First-principles data

Compound  Symmetry  Case  Method  Remark  Result
RbY2CuS4  Cmcm  keeping the KY2CuS4 lattice  GGA-PBEsol  -  calculated band gap 0.8 eV
Sn4CSi3  Pmm2  -  r²SCAN  -  E_f 0.4 eV per atom
CdAs  P63/mmc  -  PET-MAD-S 1.6 (machine-learned potential)  doubtful: it relaxed to a cell whose proportions differ from the given one's by over 8%  E_f 0.1 eV per atom
InCuS  Cmme  -  LDA  -  volume per atom 25 Å³/atom
Co12Ni10InSi6  F-43m  -  GGA-PBE  -  volume per atom 12 Å³/atom
Al2PAs  R3m  [0001] axis strained uniaxially by -3%  PET-OMAD-S (machine-learned potential)  -  volume per atom 21 Å³/atom
P4S5  P21/m  at 1 GPa  HSE06  -  calculated band gap 3.2 eV
HfSnGe2O8  Cm  keeping the HfTiGe2O8 lattice  PBEsol0  -  calculated minimum vertical band gap 5.391 eV